Computed values

Task: estimate the DFT (r2SCAN) result for a hexagonal Hf₂Hg(10-11) slab (P6₃/mmc).
Answer: surface energy 1.45 J/m2

Task: estimate the r2SCAN+rVV10 result for an orthorhombic CdGa₂SiP₄(120) slab (Pmn2₁).
Answer: surface energy 0.88 J/m2

Task: estimate the DFT (r2SCAN) result for a tetragonal CuPb₂Bi₂(100) slab (P4bm).
Answer: surface energy 0.29 J/m2

Task: estimate the DFT (r2SCAN) result for a monoclinic NiCu₁₁Ge₃Sb(100) slab (P2₁/m) (NSP calculation).
Answer: surface energy 1.00 J/m2